Computed values

Interstitial potassium in FeSi-type RuSi was studied in HSE06 (remark: an unsure finite-size correction; the carriers may be the host's own; a lower state may be missing; the guest may have taken a host atom's site; spin-orbit coupling matters here, and is left out; this method missed its lab check), where its transition level above valence band (+1/0) equals 0.27 eV and its transition level below conduction band (+1/0) equals 0.48 eV.
Within r2SCAN on HSE06 geometries, interstitial Ti in zinc-blende GaAs (F-43m) (charge +2, spin 1, about C3v symmetry, nucleus: Ga with 4 As at 2.38 to 2.56 Å and 1 Ti at 2.66 Å, 2.66 Å from the atom with the most spin, mean of 3 alike) (remark: the isotropic part lacks core polarization; in a test radical the isotropic part was over 25% off the all-electron value) is found to have an isotropic ⁶⁹Ga hyperfine coupling a of -24.6 MHz and an axial ⁶⁹Ga hyperfine coupling b (A∥ = a + 2b) of 4.37 MHz.
Within r²SCAN, orthorhombic Mo$_{2}$C (Pbcn) (isotypic with ζ-Fe$_{2}$N, a < c < b, shear on (100) toward [001], fully relaxed except for the applied shear) is found to have a shortest Mo-C distance (among the unstrained crystal's neighbours, at the highest stress) of 2.03 Å and a longest Mo-C distance (among the unstrained crystal's neighbours, at the highest stress) of 2.20 Å.
The band of the C-H stretch of CH2 bonded to C and N (the higher in wavenumber of 2 such; 2 modes per cell) at the reacting site after the step Si-H* + Hf(NEtMe)4 → Si-Hf(NEtMe)3* + HNEtMe on dimerized 2×1 (100) surface of Si$_{0.5}$Ge$_{0.5}$ with one hydrogen atom chemisorbed on each dimer atom (cell area 1.2 nm²) was studied in r2SCAN+rVV10 (remark: not checked against measurements; one random arrangement of the alloy; the product may have lower forms), where its infrared intensity (per cell, field normal to the surface) equals 4.0 km/mol.
gaseous SnMe3(SiCl3) (name: trimethyl(trichlorosilyl)tin) was studied in binary-encounter-Bethe (BEB) theory on G0W0 levels//ωB97X-D3(BJ) (remark: not checked against measurements), where its electron-impact ionization rate coefficient (Maxwellian electrons, kT = 2 eV) equals 6.1e-16 m³/s, its electron-impact ionization rate coefficient (Maxwellian electrons, kT = 3 eV) equals 5.4e-15 m³/s, its electron-impact ionization rate coefficient (Maxwellian electrons, kT = 5 eV) equals 3.7e-14 m³/s and its electron-impact ionization rate coefficient (Maxwellian electrons, kT = 10 eV) equals 2e-13 m³/s.
Within r²SCAN, an O atom (bonded to 2 In and 1 Zn; 3.81 Å from the defect) at interstitial H (charge -1; as a hydroxyl; nearest metals Ga at 2.5 Å, Zn at 2.5 Å, Zn at 2.6 Å, Ga at 2.7 Å and In at 2.9 Å) in amorphous In-Ga-Zn oxide (In:Ga:Zn = 1:3:2) (remark: not checked against measurements; a learned potential made the glass; metals trap two of the electrons, and in HSE06 such forms are almost never as stable as charge +1; includes a lasting rearrangement of the glass; without the cell's charged background, about 0.2 eV higher per unit of positive charge; with the core hole its sign may differ) is found to have an initial-state O 1s binding-energy shift (relative to its element's mean in the defect-free film) of -0.80 eV and an initial-state O 1s binding-energy shift (relative to the same atom without the defect) of -0.28 eV.
An O atom (bonded to 3 Ga at 1.81 to 1.93 Å) in amorphous ternary oxide containing gallium and zinc in a mole ratio of 5 to 1 (no defects, quench #5) was studied in r2SCAN with semicore states (remark: such values missed their lab check; a learned potential made the glass), where its quadrupole coupling C_Q of ¹⁷O equals 5.56 MHz.
The band of the bend of OH bonded to three Al (the higher in wavenumber of 2 such; one mode per cell) at the reacting site before the step O-H* + HfCl4 → O-HfCl3* + HCl on amorphous Al$_{2}$O$_{3}$ surface with 7.2 OH groups per nm² (cell area 1.1 nm²) was studied in PBEsol (remark: such values missed their lab check in r2SCAN+rVV10; one small patch, and a learned potential made the glass; other bonds also changed, which the equation doesn't show), where its harmonic wavenumber equals 1399 cm-1.
Within LDA on r2SCAN+rVV10 geometries, a freestanding (100) film of cubic-phase CeO$_{2}$ (fluorite, space group Fm-3m) with a thickness of 6 cation layers (pristine surfaces, ε$_{biaxial}$ = +2%) (remark: not checked against measurements) is found to have a surface energy (mean of both faces, relative to the equally strained crystal) of 1.9 J/m2, an energy relative to the bulk cubic (fluorite, Fm-3m) phase without strain of 678.5 meV per cation, an energy of the equally strained crystal that it was cut from relative to the bulk cubic (fluorite, Fm-3m) phase without strain of 83.3 meV per cation and a magnitude of the difference between its faces' vacuum levels of 0.00 eV.
Within PBEsol, Ir_Au at the 60° 1/2⟨110⟩ dislocation in cubic Au (Fm$\bar{3}$m) (1/2⟨110⟩(111) slip system, dislocation line along ⟨110⟩, one defect every 8.7 Å along the dislocation) is found to have a distance from Ir to its nearest atom (at the core) of 2.73 Å, a Löwdin charge of Ir (at the core) of -0.25 e, a distance of its best site from the core's centre of 5.8 Å and an excess Voronoi volume of its best site in the clean core of -1.2 %.
The removal of one surface atom as AsCl3(g) on In$_{0.5}$Ga$_{0.5}$As(110) slab, initially bare, with Cl surface coverage of 11.0 atoms per square nanometre (1.46 nm² surface cell) was studied in rev-vdW-DF2//r2SCAN+rVV10 (remark: not checked against measurements; a rebuilt layer, which a real surface needn't reach; an upper bound; the alloy is an ordered stand-in), where its removal energy (at the easiest site found, with any ligands taken from the surface) equals 1.97 eV.
SiBr$_{2}$I$_{2}$* → SiBr$_{2}$I* + I* on the Si-terminated Mo$_{5}$Si$_{3}$(110) surface was studied in r2SCAN+rVV10//rev-vdW-DF2 (remark: the same calculation in rev-vdW-DF2 missed its lab check; a much lower path may exist; DFT didn't follow the whole path), where its activation barrier from the adsorbed reactant equals 1.75 eV and its energy of the transition state relative to the gas-phase reactant equals -0.67 eV.
Within r2SCAN ΔSCF on r2SCAN+rVV10 geometries, a C atom (bonded to 3 H and C) of intact adsorbed butanal on hydroxylated anatase TiO$_{2}$(001) at a terminal OH coverage of 4.7 nm⁻² (at a coverage of 0.78/nm²) (remark: the real surface's full reconstruction is left out; at best metastable, as a reacted form is lower; a bond of the surface opens) is found to have a core-level C 1s binding energy (from the vacuum level of the adsorbate-free surface, calibrated to one measured line) of 290.51 eV.
Within harmonic transition-state theory on optB88-vdW//rev-vdW-DF2, the reaction Rh(EtCp)(cod)* → Rh(cyclo[CCH2CH2CHCHCH2CH2CH])(EtCp)* + H* on Rh(211) precovered with 11.2 H per nm² (1.78 nm² cell, cod: 1,5-cyclooctadiene) (remark: the same calculation in rev-vdW-DF2 missed its lab check on clean surfaces' barriers; the barrier may be too high, as the path starts above the reactants' lowest state; may be too fast, as any rise to the separated fragments isn't counted) is found to have a log10 of the reaction probability per collision from the gas (300 °C, if the layer doesn't block it) of 0.0.
Within r²SCAN, a Ga atom (bonded to 5 O; 3.78 Å from the defect) at an O vacancy holding one H (charge -1; as H on metal; the missing O was bonded to 1 In, 1 Ga and 2 Zn; nearest metals Zn at 1.9 Å, Zn at 2.0 Å, Ga at 2.2 Å, In at 2.2 Å and Ga at 3.4 Å) in a-InGaZnO (In:Ga:Zn = 1:4:1) (remark: not checked against measurements; a learned potential made the glass; metals trap two of the electrons, and in HSE06 such forms are almost never as stable as charge +1; includes a lasting rearrangement of the glass; without the cell's charged background, about 0.2 eV higher per unit of positive charge; with the core hole its sign may differ) is found to have an initial-state Ga 1s binding-energy shift (relative to its element's mean in the defect-free film) of 0.39 eV and an initial-state Ga 1s binding-energy shift (relative to the same atom without the defect) of 0.52 eV.
Within RPBE ΔSCF on r2SCAN+rVV10 geometries, an O atom (in C8H10O2Ru; bonded to C; the higher in binding energy of 2 such) of the adsorbed product of the step Ru(dmbd)(CO)3 → Ru(dmbd)(CO)2* + CO* (dmbd = 2,3-dimethylbutadiene) on Pt(111), with a quarter layer of O in fcc hollows (2×2) (coverage 0.94 per nm²) (remark: not checked against measurements; the program warned about the relaxation's electronic state; the product may have lower forms) is found to have a core-level O 1s binding-energy shift (relative to O bonded to C in gaseous Ru(dmbd)(CO)3, after adding the adsorbate-free surface's work function) of -2.06 eV.
Within r²SCAN, amorphous HfAl$_{2}$O$_{5}$ with one added Ir atom (net charge +3, mean of per-cell minimum-energy sites) (remark: this method missed its lab check; a learned potential made the glass) is found to have a distance from Ir to its nearest atom of 1.98 Å.
Within r²SCAN, an arsenic vacancy defect in cubic AlAs (spin magnetic moments of 1 and 0 μB in charge states +2 and +1, respectively) (remark: one charge is never the lowest (negative U); from an extrapolated curve; such barriers missed their lab check, and real ones can be far lower) is found to have a Marcus capture barrier (hole capture at charge +1) of 0.15 eV.
a short-circuited Mo(110)/HfO$_{2}$(001)/Mo(110) capacitor with a polar Pca2_1 film (8 cation planes thick, bcc Mo strained to fit the film, abrupt single-domain model, polarization counted from cubic fluorite, with 1/2 N added for each outermost cation at its top interface, polarized away from the top interface) was studied in r2SCAN+rVV10 (remark: not checked against measurements), where its out-of-plane electric field in the film (negative if it opposes the polarization) equals 2.4 MV/cm.
Pd on Hf's site in 1T-HfS2 (P-3m1) (with the pure elements as reservoirs) was studied in HSE06 (remark: a hybrid suits this metal reservoir poorly; not checked against measurements), where its formation energy with Fermi level in mid gap equals 5.22 eV, its most stable charge with Fermi level in mid gap equals 0.00 e and its formation energy with Fermi level at valence band top (charge 0) equals 5.22 eV.
Within r2SCAN+rVV10, the band of the antisymmetric deformation of CH3 bonded to Si (2 modes per cell) at the reacting site after the step SiH3CH3(g) → SiH3* + CH3* (at the two atoms of one dimer (bare Si and bare Ge)) on otherwise H-terminated Si(001)-2×1 (cell area 2.4 nm²) (remark: the product may have lower forms) is found to have a harmonic wavenumber (intensity-weighted mean) of 1435 cm-1 and a harmonic wavenumber with D in place of H of 1037 cm-1.
hexagonal Al$_{0.75}$Sc$_{0.25}$N (layered, basal planes fixed flat) with site occupancies of 4.17% Si (cation) and 4.17% C (anion) (fully relaxed, single Al$_{34}$Sc$_{12}$Si$_{2}$C$_{2}$N$_{46}$ SQS) was studied in r2SCAN+rVV10 (remark: not checked against measurements), where its energy relative to the wurtzite phase equals 141.5 meV per formula unit.
A Ti atom (bonded to 4 O, and to 2 O of the surface) of intact adsorbed Ti(OiPr)4 on HfO$_{2}$($\bar{1}$11) (monoclinic, hydroxylated, 2.3 terminal OH nm⁻² + 2.3 bridging OH nm⁻²) (at a coverage of 0.57/nm²) was studied in r2SCAN ΔSCF on r2SCAN+rVV10 geometries (remark: its lab check passed, but had no case like this; its calibration, in a metal, may not carry over; less sure for a transition metal in a compound), where its core-level Ti 2p3/2 binding energy (from the vacuum level of the adsorbate-free surface, calibrated to one measured line) equals 462.57 eV.
Within PW6B95-D3(BJ)//ωB97X-D3(BJ), an intermediate of the gas-phase ligand exchange BBr3 + Al(N(CH3)2)3 → BBr2N(CH3)2 + Al(N(CH3)2)2Br (S = 0, new bonds formed and old bonds not yet broken) (remark: not checked against measurements) is found to have an enthalpy at 298 K relative to the separated reactants of -179.7 kJ/mol.